Calculated properties

compound & symmetry & case & functional & result & experiment \\
\hline
Ga₂ZnGeAs₄ & #82 & - & r²SCAN & density 5.29 g/cm³; energy above competing phases 8 meV/atom; cohesive energy 3.15 eV/atom & - \\
Ir₅ReBaP₂ & #123 & - & r²SCAN & volume 17 Å³ per atom & - \\
Ru₃ReTa₄ & #166 & - & GGA-PBE & formation energy -0.3 eV per atom & - \\
CuPN₂ & #122 & - & HSE & theoretical band gap 3.3 eV & - \\
Lu₄P₂S₃ & #8 & - & r²SCAN & volume 23 Å³ per atom & - \\
TaCr₂O₆ & #136 & - & GGA-PBE & density 6.66 g/cm³; energy above competing phases 7 meV/atom; cohesive energy 6.18 eV/atom; states at Fermi level 0.26 per eV per atom & - \\
AgCuTi₆N₂ & #59 & - & r²SCAN & volume 14 Å³ per atom & - \\
Rb3SbBrCl5 & P1 & no spin & r2SCAN+rVV10 & theoretical band gap 3.5 eV & - \\
Zr₂ThTe₆ & #148 & - & r2SCAN+rVV10 & formation energy -1.1 eV per atom & - \\
Be₃ScAs₃ & #148 & - & r²SCAN & magnetic moment 0.0 μB per atom & - \\
Re₂Na₂BAs₂ & #139 & - & r²SCAN & formation energy -0.1 eV per atom & - \\
LuAgOSe & P4bm & - & HSE & theoretical least direct gap 2.24 eV & - \\
AcAl2Si2 & I4/mmm & - & r²SCAN & magnetic moment 0.0 μB per atom & - \\
CuCeP & #194 & - & r²SCAN & bulk modulus 96 GPa & - \\
post-perovskite Fe₂O₃ & #63 & - & r2SCAN+U & density 5.55 g/cm³; energy above competing phases 176 meV/atom & Fe2O3 (trigonal, R-3c): density = 5240 kg/m³ (293 K) \\
VNbTl₂Cl₆ & #164 & - & r2SCAN+rVV10 & volume 25 Å³ per atom & - \\